First-principles data

crystal & case & theory & remark & average reaction energy from zero to this coverage [eV] & mean energy of reaction for raising the coverage from 0.6 per nm² to this value [eV] \\
\hline
hydroxylated α-cristobalite SiO2(101) with 4.9 single silanols per nm², after adsorption of 1.2 HCl per nm² & reaction HCl(g) → HCl(surface, split or whole), A = 1.63 nm² per surface cell & HSE06//r2SCAN+rVV10 & not checked against measurements & -0.41 & -0.46 \\